Calculated properties

Within harmonic transition-state theory on rev-vdW-DF2, the reaction Ru(CO)2* → Ru(CO)* + CO* on Ru(10-11) (remark: this method missed its lab check on barriers) is found to have a base-10 logarithm of the forward reaction rate constant in s⁻¹ at 200 °C of 9.2, a base-10 logarithm of the forward reaction rate constant in s⁻¹ at 300 °C of 9.9, a base-10 logarithm of the forward reaction rate constant in s⁻¹ at 400 °C of 10.4 and a log10 k_b (s⁻¹ per site, unit coverages) at 300 °C of 8.6.
Within harmonic transition-state theory on RPBE//rev-vdW-DF2, the elementary step CHCHO* + * → HCO* + CH* on Mo(321) is found to have a base-10 logarithm of the forward reaction rate constant in s⁻¹ at 200 °C of 4.0, a base-10 logarithm of the forward reaction rate constant in s⁻¹ at 300 °C of 5.6, a base-10 logarithm of the forward reaction rate constant in s⁻¹ at 400 °C of 6.7 and a log10 k_b (s⁻¹ per site, unit coverages) at 300 °C of 4.5.
the reaction Rh(cyclo[CH2CHCHCHCHCH])(MeCp)* → Rh(MeCp)* + cyclo[CH2CHCHCHCHCH]* on Rh(211) was studied in harmonic transition-state theory on optB88-vdW//rev-vdW-DF2 (remark: the same calculation in rev-vdW-DF2 missed its lab check on barriers; a bond is so stretched that an adsorbate may be little more than its pieces), where its base-10 logarithm of the forward reaction rate constant in s⁻¹ at 200 °C equals 9.6, its base-10 logarithm of the forward reaction rate constant in s⁻¹ at 300 °C equals 10.2 and its base-10 logarithm of the forward reaction rate constant in s⁻¹ at 400 °C equals 10.7.
the reaction Ir(cyclo[CCH2CH2CHCHCH2CH2CH])(EtCp)* → Ir(EtCp)* + cyclo[CCH2CH2CHCHCH2CH2CH]* on Ir(211) was studied in harmonic transition-state theory on rev-vdW-DF2 (remark: this method missed its lab check on barriers; the barrier may be far too high, as the path may not begin at the reactant's lowest pose; only an estimate, as no saddle converged), where its base-10 logarithm of the forward reaction rate constant in s⁻¹ at 200 °C equals -8.7, its base-10 logarithm of the forward reaction rate constant in s⁻¹ at 300 °C equals -4.4, its base-10 logarithm of the forward reaction rate constant in s⁻¹ at 400 °C equals -1.5 and its log10 k_b (s⁻¹ per site, unit coverages) at 300 °C equals -8.6.